DFT results

tetragonal GdIr₄B₄ (space group P4₂/n) by r²SCAN (remark: the magnetic order is undecided) -> max. atomic moment 7.01 Bohr magnetons, magnetic polarization J 0.00 T, absolute value of the spin polarization at E_F 0.0 %, energy advantage of parallel spin alignment over the best alternative arrangement -3 meV per magnetic atom
trigonal YSnSbO₆ (space group P321) by HSE06 -> mean atomic volume 12.7 Å³ per atom
hexagonal CaIr₃B₄ (space group P6₃/m) by r2SCAN+rVV10 -> magnetization M 0.00 Bohr magnetons per atom
monoclinic CaPtRh₂O₆ (space group C2/m) by r²SCAN -> calculated lowest direct bandgap 1.81 eV
BaCu8As4 (space group I4/m) by r2SCAN+rVV10 -> spin polarization of the current (negative for minority spin) 0.0 %, Fermi velocity (RMS average) 4.66 10⁵ m/s, lowest intraband plasma frequency over all polarization directions 2.42 eV, resistivity scaling figure of merit ρ_0 × λ 22.7 10⁻¹⁶ Ω m², ρλ along the best axis 12.4 10⁻¹⁶ Ω m², resistivity–mean free path product along the least favorable axis 38.8 10⁻¹⁶ Ω m²
orthorhombic LiCa₃NbN₄ (space group Pnna) by r2SCANh -> mean atomic volume 14.4 Å³ per atom
orthorhombic Nb₇B₄C₄ (space group Immm) by r2SCAN+rVV10 -> density ρ 7.55 g/cm3, energy above the convex hull of competing phases -23 meV per atom, energy of cohesion 7.68 eV per atom, N(E_F) 0.19 per eV per atom
rhombohedral ordered Ga₀.₅Al₀.₅Se (space group R3m) by r2SCAN+rVV10 -> average electron effective mass 0.50 m_e
cubic CaTe₂ (space group Pa3̄) by r2SCAN+rVV10 -> density ρ 4.61 g/cm3, energy above the convex hull of competing phases 86 meV per atom, energy of cohesion 3.61 eV per atom
LuPt (space group Pm-3m), wavelength: 633, thickness: 10 by PBEsol -> smallest eigenvalue of the plasma frequency tensor 7.48 eV, principal plasma energy ratio ħω_p,mid/ħω_p,max 1, reflectance (633 nm) 63 %, plasmonic figure of merit −ε′/ε″ at 633 nm 0.93, CIELAB lightness 75, a* value 5
tetragonal CaNiGeN (space group P4/nmm) by r²SCAN -> density ρ 5.23 g/cm3, energy above the convex hull of competing phases -34 meV per atom, energy of cohesion 4.59 eV per atom, N(E_F) 0.26 per eV per atom
hexagonal AuIn (space group P6₃/mmc) by r²SCAN -> line resistivity at 8 nm linewidth and 300 K (square cross-section, r2SCAN) 22.7 μΩ·cm